r²SCAN+rVV10 gives (cyclopentadienyl)tris(dimethylamido)hafnium adsorbed on a full inhibitor layer of trichloro(propyl)silane (bound by Si(nPr)Cl3 → SiC3H7* + 3 Cl*; 1.3 per nm²) on bare W(110) (1.48 nm² cell) (remark: the inhibitors move aside, over an unknown barrier) a shortest distance from the molecule's H to the surface's W of 2.13 Å, a height of the precursor's Hf above the undisturbed layer's top heavy atom of 1.2 Å and a net Bader charge of the adsorbed molecule of 0.07 e.